r2SCAN predicts that a bismuth dopant on a tellurium site in cadmium telluride (sublattice concentration 1/16) (remark: doubtful: it includes the strain energy of another functional's geometry) has a substitution energy of 2.11 eV. PET-OMat-S (machine-learned potential) predicts that an aluminum dopant on a silicon site (site 1 of 2) in Ge₃Si₂Sn [Pmn2₁] (sublattice concentration 1/8) has a substitution energy of 0.03 eV. PBE+D3(BJ) predicts that a phosphorus dopant on a sulfur site (site 5 of 6) in MoS₆Se₂W₃ [Pm] (sublattice concentration 1/12) has a substitution energy of 1.62 eV. RPBE predicts that Mn substituting for Si in SiGe [P-6m2] (1 in 18) (remark: doubtful: it includes the strain energy of another functional's geometry) has a substitution energy of 1.52 eV. BLYP gives a lead dopant on a bismuth site in BiS₄V [P6̄m2] (sublattice concentration 1/4) (remark: doubtful: it includes the strain energy of another functional's geometry) a substitution energy of 0.92 eV. r2SCAN gives Mo substituting for Hf (site 2 of 2) in Hf3TiN4 [P-1] (under +1.5% of biaxial strain in the (010) plane ({110} on the underlying cubic axes), 1 in 12) (remark: doubtful: it includes the strain energy of another functional's geometry) a substitution energy of 3.10 eV. PBEsol predicts that an indium dopant on a tin site in kesterite-type CZTS (sublattice concentration 1/4) has a substitution energy of -0.25 eV. vdW-DF-cx predicts that a molybdenum dopant on a tungsten site (site 2 of 2) in Si₈TaW₃ [P4/mmm] (sublattice concentration 1/6) (remark: doubtful: it includes the strain energy of another functional's geometry) has a substitution energy of -0.39 eV. PBEsol gives a boron dopant on a carbon site (site 2 of 2) in CMoNTi [P3m1] (sublattice concentration 1/8) a substitution energy of 0.77 eV. MACE-MPA-0+D3(BJ) (machine-learned potential) gives a lithium dopant on a sodium site (site 1 of 2) in Cl₅KNa₄ [C2/m] (sublattice concentration 1/12) a substitution energy of 0.17 eV. MACE-MPA-0+D3(BJ) (machine-learned potential) gives a carbon dopant on a phosphorus site (next to 1 Al and 3 B) in Al₃B₂P₅ [Cm] (sublattice concentration 1/15) a substitution energy of 1.83 eV. PBE gives a phosphorus dopant on a silicon site (site 4 of 8) in GeSi₁₅ [Amm2] (sublattice concentration 1/30) (remark: doubtful: it includes the strain energy of another functional's geometry) a substitution energy of 0.20 eV.